Simulation summary

HCHO(ads) → HCO(ads) + H(ads) on Mo(110) at a PF3 precoverage of 3.6 nm⁻², supercell area of 1.12 nm² | harmonic transition-state theory on RPBE//rev-vdW-DF2 | log10 of the rate constant of the forward reaction in s⁻¹ at 200 °C: 10.8 | log10 of the rate constant of the forward reaction in s⁻¹ at 300 °C: 11.3 | log10 of the rate constant of the forward reaction in s⁻¹ at 400 °C: 11.6 | log10 of the reverse rate constant in s⁻¹ at 300 °C, per site at unit coverages: 6.4